Calculated properties

Within DFT (PBEsol), Pb2SrF6 (space group Immm) (remark: doubtful) is found to have a hole conductivity effective mass (directional harmonic mean) of 2.920 m0.
Within MS-B86bl, Sr2SbBr (space group I41/amd) is found to have a hole conductivity effective mass (directional harmonic mean) of 0.564 m0.
Rh2Cl2IBr3 (space group P1) was studied in r2SCAN+D3(BJ), where its hole conductivity effective mass (directional harmonic mean) equals 2.507 m0, its ω_max(Γ) of the simulation cell equals 297.8 cm-1 and its ΔE_mix vs. C2/m RhClI2 and C2/m RhClBr2 equals 3.002 meV/atom.
Zr2Ti2Pd3PtSi4 (space group Fmm2) was studied in r2SCAN+D3(BJ), where its hole conductivity effective mass (directional harmonic mean) equals 0.666 m0 and its ΔE_mix vs. P-4m2 ZrTiPt2Si2 and P-4m2 ZrTiPd2Si2 equals 0.695 meV/atom.
Within mBJ, PtSeO4 (space group I-4) (remark: doubtful) is found to have a hole conductivity effective mass (directional harmonic mean) of 3.490 m0.
Within DFT (PBEsol), Ga4CO4 (space group Cmc21) (remark: doubtful) is found to have a hole conductivity effective mass (directional harmonic mean) of 0.791 m0.
Within r2SCAN meta-GGA, Cd2Ba2O2SeTe (space group P3m1) is found to have a hole conductivity effective mass (directional harmonic mean) of 0.390 m0.
Within HISS, Mg4STeSe2 (space group Amm2) is found to have a hole conductivity effective mass (directional harmonic mean) of 0.496 m0, a G_H of 17.68 GPa, a modulus of elasticity (Hill average) of 47.32 GPa, an ω_max(Γ) of the simulation cell of 325.0 cm-1, a ΔE_mix vs. Amm2 Mg4STe3 and Amm2 Mg4SSe3 of 18.12 meV/atom and a VRH Poisson's ratio of 0.338.
Within r2SCAN+SOC, CdCuAgSiTe4 (space group I-4) is found to have a hole conductivity effective mass (directional harmonic mean) of 0.158 m0.
BiAsTe2S (space group P2/m) was studied in MS1, where its hole conductivity effective mass (directional harmonic mean) equals 0.290 m0.
Within DFT-LDA, Al2GaN2P (space group P21) (remark: doubtful) is found to have a hole conductivity effective mass (directional harmonic mean) of 0.530 m0.
Mg2Na2SbAs (space group P4/nmm) (m/n superlattice, m = 2, n = 2) was studied in r2SCAN meta-GGA, where its hole conductivity effective mass (directional harmonic mean) equals 0.471 m0.
AuLaOS (space group Cmme) was studied in mBJ, where its hole conductivity effective mass (directional harmonic mean) equals 0.453 m0.
Within OFR2, AlAuTi (space group F-43m) is found to have a hole conductivity effective mass (directional harmonic mean) of 1.737 m0.
Within r2SCAN+D3(BJ)-ATM, GaLuAg2Se2Te2 (space group C2) is found to have a hole conductivity effective mass (directional harmonic mean) of 0.693 m0.
Within WC, LiHfPtGa (space group F-43m) is found to have a hole conductivity effective mass (directional harmonic mean) of 0.632 m0.
Within optB86b-vdW, ZnSr2O2Cl2 (space group I4/mmm) is found to have a hole conductivity effective mass (directional harmonic mean) of 0.733 m0.
TlMgAsCl6 (space group P312) was studied in r2SCAN meta-GGA, where its hole conductivity effective mass (directional harmonic mean) equals 1.546 m0.
AuAg5Fr2S4 (space group C2/m) was studied in BEEF-vdW, where its hole conductivity effective mass (directional harmonic mean) equals 0.780 m0.
Within SCAN+rVV10, Hg2I4BrCl (space group P1) (remark: doubtful) is found to have a hole conductivity effective mass (directional harmonic mean) of 1.949 m0.
Within HSE06 hybrid DFT, SnCu4GeS6 (space group Cm) (remark: doubtful) is found to have a hole conductivity effective mass (directional harmonic mean) of 0.360 m0.
Ag2Na2Br3I (space group P4/mmm) was studied in DFT (PBEsol), where its hole conductivity effective mass (directional harmonic mean) equals 0.425 m0, its G_H equals 11.75 GPa, its modulus of elasticity (Hill average) equals 31.53 GPa, its ω_max(Γ) of the simulation cell equals 209.1 cm-1, its VRH Poisson's ratio equals 0.342 and its aggregate compressional wave velocity V_P equals 3.085 km s⁻¹.
Within r2SCAN+D4, Ga2SeTeS (space group Cc) is found to have a hole conductivity effective mass (directional harmonic mean) of 0.913 m0.
Cu3Sc2InO6 (space group C2/m) was studied in DFT (PBEsol) (remark: doubtful: it relaxed to a cell whose proportions differ from the given one's by over 8%), where its hole conductivity effective mass (directional harmonic mean) equals 2.555 m0, its G_H equals 40.05 GPa, its modulus of elasticity (Hill average) equals 109.8 GPa, its ω_max(Γ) of the simulation cell equals 678.5 cm-1, its ΔE_mix vs. R-3m CuInO2 and R-3m CuScO2 equals 22.58 meV/atom and its VRH Poisson's ratio equals 0.371.